Computed values

[r2SCAN+rVV10] LiAl2SbTe2 (I-4m2), (100) surface: semilocal ionization energy = 5.36 eV, CBM depth below vacuum (semi-local functional) = 3.73 eV
[r2SCAN] Zr2InN (P6_3/mmc): E_form = -1.22 eV/atom
[r2SCAN+rVV10] Na3Ga3SiSe8 (P4/nbm): bulk modulus B_0 = 27 GPa
[r2SCAN] VW5Sn (I4/mmm): crystallographic density D_x = 15.36 g cm⁻³, energy relative to the most stable decomposition products = 53 meV atom⁻¹, atomization energy per atom = 6.83 eV/atom, total DOS at the Fermi energy = 0.44 per eV per atom
[HSE06+D3] LiHgCdInS4 (P2/m): computed energy gap = 2.09 eV
[r2SCAN] cubic perovskite RbTaO3: computed energy gap = 2.51 eV
[r2SCAN] CoIr (Pmma): magnetic moment = 0.00 μB/atom
[r2SCAN+U] ZnNiSi2O6 (C2/c): E_form = -2.44 eV/atom
[r2SCAN] 3R-AgGaO2: modulus of elasticity in shear = 49 GPa, Young's modulus (Y) = 133 GPa
[r2SCAN] GdYSc3GaO6(O2)3 (P1): volume per atom = 11.3 Å3/atom
[LDA] rock-salt TaC (Fm-3m): magnetic moment = 0.00 μB/atom
[r2SCAN] CsRbLa2Th2Ti2O12 (P1): modulus of elasticity in shear = 57 GPa, Young's modulus (Y) = 149 GPa
[r2SCAN] MgHf4Ti7N12 (P2/m): E_form = -1.87 eV/atom
[HSE06] Y8(CN2)3N6 (P2_1/m): computed energy gap = 2.60 eV
[r2SCAN] LaScGe (I4/mmm): bulk modulus B_0 = 65 GPa
[r2SCAN] Ba2HgSe2 (Cmcm): computed min. direct gap = 1.28 eV, computed fundamental gap including spin–orbit effects = 1.15 eV